Simulation summary

1. gaseous IrMeF, name: fluoro(methyl)iridium: ωB97X-D3(BJ) (remark: a ground state's spin is unsure) Ir–C distance 1.897 angstrom, Ir–F distance 1.883 angstrom, C-Ir-F bond angle 140 deg
2. the transition state of the gas-phase protolysis SiBr4 + CH3OH → SiBr3OCH3 + HBr, singlet path: ωB97X-D3(BJ) absolute value of the imaginary frequency 165 cm^-1, total Hirshfeld charge of the reactant 1 fragment -0.24 e
3. HfO$_2$($\bar{1}$11) (monoclinic, hydroxylated, terminal OH 2.3/nm², bridging OH 2.3/nm²), band of the antisymmetric W-F stretch of F bonded to W (one mode per cell) at the reacting site after the step O-H* + WF6 → O-WF5* + HF, supercell cross-section 1.3 nm²: r2SCAN+rVV10 (remark: such values missed their lab check in r2SCAN+rVV10; the product may have lower forms) vibrational frequency in the harmonic approximation 654 cm^-1, harmonic freq. (deuterated, H → D) 653 cm^-1
4. diamond cubic elemental silicon, Fe at an interstitial site complexed with Al on a lattice site (Fe$_{i}$–Al$_{Si}$), charge 0, spin 3/2, about Cs symmetry, nucleus: Si with 4 Si at 2.32 to 2.35 Å, 4.82 Å from the atom with the most spin: PBEsol on HSE06 geometries (remark: the isotropic part lacks core polarization) isotropic HFCC of ²⁹Si -6.01 MHz, axial component b of the ²⁹Si hyperfine tensor (A∥ = a + 2b) -2.15 MHz
5. AlH(CH3) adsorbed on Al-terminated θ-CuAl2(001) precovered with 2.2 hfac per nm², 1.83 nm² cell, hfac: hexafluoroacetylacetonate: optB88-vdW//rev-vdW-DF2 (remark: the same calculation in rev-vdW-DF2 missed its lab check on clean surfaces; the layer rearranges into a lower form than its reference; the search may have missed a lower arrangement of the layer; the clean surface's cell may differ in width) weakening of adsorption relative to the clean surface (positive if weaker) -0.26 eV
6. an O vacancy in amorphous In-Ga-Zn oxide (In:Ga:Zn = 3:1:2), 168-atom sample no. 7, Fermi level at the conduction band minimum, against ½O2: r2SCAN meta-GGA (remark: a learned potential made the glass; not checked against measurements) formation energy of the most favorable site in the +2 charge state 1.45 eV, formation energy of the most favorable site in the 0 charge state 2.97 eV
7. phosphorus–cesium neutral-atom pair in isolation, lowest-lying state found, unrestricted orbitals: scalar-relativistic r2SCAN ⟨S²⟩(R = 1.2 Å) 0.00, ⟨S²⟩(R = 1.3 Å) 0.00, ⟨S²⟩(R = 1.4 Å) 0.00, ⟨S²⟩(R = 1.5 Å) 0.00, ⟨S²⟩(R = 1.6 Å) 0.00, ⟨S²⟩(R = 1.8 Å) 0.00
8. an extra Cu atom in amorphous W50Si20N30, relaxed from the largest voids, mean over sites: r2SCAN meta-GGA (remark: not checked against measurements; a learned potential made the glass; the glass settled further at some sites) formation energy with μ_Cu = E(bulk Cu) 0.69 eV
9. isolated Ru adatom at the B step of Ru(0001) (triangular microfacet) whose edge row has Mg in every third site: r2SCAN+rVV10 (remark: this method missed its lab check on barriers; the adatom is metastable, as it's lower once it enters or rearranges the surface; the program warned about an electronic state; functionals disagree on its spin; the slab's magnetism may be an artefact; the added element's arrangement is assumed) migration barrier on the upper terrace, by hopping 0.591 eV, diffusion barrier for hopping along the lower step edge 1.201 eV, barrier for adatom descent by rolling over the step edge, from the upper-edge site 0.874 eV, additional step-edge barrier for hopping down, taken as descent saddle energy minus terrace saddle energy 0.404 eV, downhill exchange barrier at the step, from the upper edge 0.553 eV, Ehrlich–Schwöbel barrier via atomic exchange (saddle-point energy at the step minus that on the terrace) 0.082 eV
10. a free-standing (100) film of 8 cation layers cut from α-PbO2-type (Pbcn) TiO2, indexed on a 4.5 × 5.5 × 4.9 Å cell, bare: one-shot HSE06 on r2SCAN+rVV10 orbitals and geometries (remark: not checked against measurements; one-shot gaps come out too wide in this compound; the k-mesh can miss a band edge) electron affinity χ (two-surface average) 4.22 eV, calculated band-gap energy (counting any surface states) 4.62 eV
11. Al-for-Co substitution at the Σ11 (113)[1$\bar{1}$0] symmetric tilt grain boundary in cubic fluorite-type CoSi$_2$, solute concentration at the boundary of 1 atom/0.94 nm²: RPBE (remark: not checked against measurements; the fracture surfaces are metastable) Rice-Wang strengthening energy per solute atom (positive = strengthening, negative = embrittling), solute in its most stable site on either fracture surface -1.19 eV
12. Cl substituting for one Al atom in the top layer of Al/Co-terminated CoAl(110), off-site relaxation of Cl: BEEF-vdW on rescaled rev-vdW-DF2 geometries (remark: the same calculation in rev-vdW-DF2 missed its lab check on pure metals) E$_{sub}$ (Cl from HCl(g) − ½H$_2$(g), Al to Al(s)) 1.37 eV, segregation energy ΔE$_{seg}$ referenced to a like site 4.1 Å beneath the surface (negative values favour this site) -4.37 eV
13. an isolated pair of neutral V and Os atoms, lowest electronic state found, head-on collision, by centre-of-mass energy: scalar-relativistic ωB97M-V (remark: not checked against measurements; lacks spin-orbit coupling, which matters here) minimum approach distance at an energy of 1 eV 1.583 angstrom, minimum approach distance at an energy of 3 eV 1.526 angstrom, minimum approach distance at an energy of 10 eV 1.407 angstrom, minimum approach distance at an energy of 30 eV 1.251 angstrom, minimum approach distance at an energy of 100 eV 1.043 angstrom
14. non-crystalline In–Ga–Zn oxide with [In]:[Ga]:[Zn] = 5:1:3, Ga atom (neighbours O at 1.83, 1.83, 1.84 and 1.86 Å; nearest metal Zn at 3.20 Å), no defects, quench #2: HSE06 ΔSCF on r2SCAN geometries (remark: not checked against measurements; a learned potential made the glass) ΔE$_B$(Ga 2p) with respect to the pristine-film Ga average -0.53 eV
15. non-crystalline In–Ga–Zn oxide with [In]:[Ga]:[Zn] = 2:1:1, In atom (bonded to 6 O; 3.75 Å from the defect) at interstitial H (charge -1; as H on metal; nearest metals Ga at 1.5 Å, In at 2.3 Å, In at 2.9 Å, In at 3.1 Å and In at 3.3 Å): r2SCAN meta-GGA (remark: such values missed their lab check, which had only other elements; a learned potential made the glass; usually not the lowest form at this charge; includes a lasting rearrangement of the glass) C_Q(¹¹⁵In) 191 MHz, quadrupole asymmetry parameter η 0.15
16. gas-phase reaction TeH(OH) → Te + H2O: transition-state theory on CCSD(T)//PBE0-D3(BJ) (remark: not checked against measurements; the products need a change of spin) log10 of the high-pressure-limit rate constant in s⁻¹ at 200 °C -5.5, log10 of the high-pressure-limit rate constant in s⁻¹ at 300 °C -2.2, log10 of the high-pressure-limit rate constant in s⁻¹ at 400 °C 0.0
17. amorphous gallium zinc oxide with an atomic Ga:Zn ratio of 2:1, O atom (bonded to 3 Ga at 1.85 to 1.91 Å), no defects, quench #1: LAK on r2SCAN geometries (remark: such values missed their lab check; a learned potential made the glass) ¹⁷O quadrupolar coupling constant C_Q 4.71 MHz
18. N$_2$* → 2 N* on Rh(111): harmonic transition-state theory on RPBE//rev-vdW-DF2 log10 k$_f$(200 °C) in s⁻¹ -14.7, log10 k$_f$(300 °C) in s⁻¹ -10.0, log10 k$_f$(400 °C) in s⁻¹ -6.7, log10(k$_{rev}$/s⁻¹) at 300 °C, per site at unit coverages -7.5, log₁₀ of the surface reaction probability per collision from the gas phase at 300 °C -23.9
19. Ti(N(CH3)2)2 adsorbed on Si/Ti-terminated Ti5Si3(0001): RPBE//rev-vdW-DF2 (remark: the same calculation in rev-vdW-DF2 missed its lab check; its magnetic state may differ from rev-vdW-DF2's; the program warned about an electronic state) formation energy relative to Ti(s), CH$_4$(g), NH$_3$(g) and H$_2$(g) 2.92 eV
20. wurtzite aluminium nitride (P6$_3$mc, #186), substitutional P impurity at the N site (PN), charge +3, spin 1/2, about C1 symmetry, nucleus: Al with 4 N at 1.87 to 1.91 Å, 4.98 Å from the atom with the most spin: r2SCAN on HSE06 geometries (remark: a lower, rearranged state exists; the isotropic part lacks core polarization) isotropic hyperfine parameter a for ²⁷Al 9.57 MHz, ²⁷Al anisotropic hyperfine constant b (A∥ = a + 2b) 2.10 MHz
21. the gas-phase reaction BCl3(OH2) → BCl3 + H2O: r2SCAN-D4//PBE0-D3(BJ) (remark: this method missed its lab check) enthalpy of bond dissociation at 298 K 23.3 kJ/mol
22. the reaction Ta(CO)* → Ta* + CO* on Si-terminated TaSi2(10-12): RPBE//rev-vdW-DF2 (remark: this method puts whole depositions too far uphill; the surface itself rearranges) ΔE$_{rxn}$ (species adsorbed separately) 0.62 eV
23. Si2Cl6 adsorbed on bare bixbyite Y2O3(111), coverage 0.52 per nm², intact: r2SCAN+rVV10 (remark: at best metastable, as a reacted form is lower in r2SCAN+rVV10) net Bader charge of the adsorbate -0.09 e, adsorption-induced change in vacuum level, ΔE$_{vac}$ 0.60 eV
24. MoCl$_4$(a) → MoCl$_3$(a) + Cl(a) on the Mo(110) surface with a preadsorbed hydrogen density of 5.3 atoms/nm², cell cross-section 1.12 nm^2: harmonic transition-state theory on optB88-vdW//rev-vdW-DF2 (remark: the same calculation in rev-vdW-DF2 missed its lab check on clean surfaces' barriers; the barrier may be too low, as DFT didn't follow the whole path; may be too fast, as any rise to the separated fragments isn't counted) log10(s$_r$) at 300 °C, with s$_r$ the reactive sticking coefficient without blocking by the layer 0.0